DFT (r2SCAN) predicts that the (211) surface of Pd2MnIn in Fm-3m has an electron work function of 4.26 eV.

DFT (r2SCAN) predicts that Fe2Ni(012) in Pnma has an electron work function of 4.56 eV.

r²SCAN+U, quasi-harmonic to first order gives LuCuO3 in Pnma a c-axis thermal expansion coefficient at 300 K (r2SCAN+U) of 10.9 10⁻⁶/K.

r²SCAN+rVV10 gives NbPdS3 in Pm a density ρ of 5.14 g/cm^3, an E_compound − E_competing phases of 28 meV/atom, an E_coh of 4.99 eV per atom and a N(EF) of 0.12 per eV per atom.